| crystal | system | method | remark | result |
|---|---|---|---|---|
| Ge-site-doped SiGe (F-43m) with 3.7×10²⁰ C atoms per cm³ (1.56% of that sublattice) | atomically ordered alloy, regular array of charge-neutral dopants, local symmetry -43m, undoped lattice constants from r2SCAN | r²SCAN | not checked against measurements | average distance from C to its nearest neighbors 2.034 angstrom; displacement Δr of C relative to the host lattice site 0.00 angstrom; average bond length of the replaced host atom before doping 2.402 angstrom |
| SiGe (F-43m) with C on 6.25% of the Ge sites (1.5×10²¹ cm⁻³) | ordered alloy, periodic array of neutral dopants, at the undoped r2SCAN lattice, site symmetry -43m | r²SCAN | not checked against measurements | average distance from C to its nearest neighbors 2.033 angstrom; displacement Δr of C relative to the host lattice site 0.00 angstrom; average bond length of the replaced host atom before doping 2.402 angstrom |
| heavily doped Si (Fd-3m) with C substituting for 1.56% of the host atoms (7.7×10²⁰ cm⁻³) | ordered neutral dopants, r2SCAN lattice parameters of the pristine host, site symmetry -43m | r²SCAN | not checked against measurements | average distance from C to its nearest neighbors 2.029 angstrom; displacement Δr of C relative to the host lattice site 0.00 angstrom; average bond length of the replaced host atom before doping 2.357 angstrom |
| Si3Ge (P-4m2) with C on 2.08% of the Si sites (7.5×10²⁰ cm⁻³) | ordered alloy, periodic array of neutral dopants, site beside 4 Si, at the undoped r2SCAN lattice, site symmetry -42m | r²SCAN | not checked against measurements; another form is close in energy, and other methods may prefer it | average distance from C to its nearest neighbors 2.026 angstrom; displacement Δr of C relative to the host lattice site 0.00 angstrom; average bond length of the replaced host atom before doping 2.362 angstrom; mean linear eigenstrain of the cell -0.629 %; (c − c₀)/c₀ expected on cell optimisation -0.620 %; linear strain transverse to c on releasing the cell constraint -0.634 % |
| As-site-doped GaAs (F-43m) with 3.4×10²⁰ C atoms per cm³ (1.56% of that sublattice) | ordered neutral dopants, r2SCAN lattice parameters of the pristine host, site symmetry -43m | r²SCAN | not checked against measurements | average distance from C to its nearest neighbors 2.054 angstrom; displacement Δr of C relative to the host lattice site 0.00 angstrom; average bond length of the replaced host atom before doping 2.454 angstrom |
| heavily doped Si (Fd-3m) with C substituting for 1.85% of the host atoms (9.2×10²⁰ cm⁻³) | ordered neutral dopants, r2SCAN lattice parameters of the pristine host, site symmetry -43m | r²SCAN | not checked against measurements | average distance from C to its nearest neighbors 2.052 angstrom; displacement Δr of C relative to the host lattice site 0.00 angstrom; average bond length of the replaced host atom before doping 2.357 angstrom |
| P-4m2 phase of Si3Ge in which carbon substitutes for 4.17% of the silicon atoms (1.5×10²¹ dopants per cm³) | ordered alloy, periodic array of neutral dopants, site beside 4 Si, at the undoped r2SCAN lattice, site symmetry -42m | r²SCAN | not checked against measurements; another form is close in energy, and other methods may prefer it | average distance from C to its nearest neighbors 2.031 angstrom; displacement Δr of C relative to the host lattice site 0.00 angstrom; average bond length of the replaced host atom before doping 2.362 angstrom; mean linear eigenstrain of the cell -1.228 %; (c − c₀)/c₀ expected on cell optimisation -1.175 %; linear strain transverse to c on releasing the cell constraint -1.254 % |
| heavily doped Si (Fd-3m) with C substituting for 0.781% of the host atoms (3.9×10²⁰ cm⁻³) | ordered neutral dopants, r2SCAN lattice parameters of the pristine host, site symmetry -43m | r²SCAN | not checked against measurements | average distance from C to its nearest neighbors 2.029 angstrom; displacement Δr of C relative to the host lattice site 0.00 angstrom; average bond length of the replaced host atom before doping 2.357 angstrom |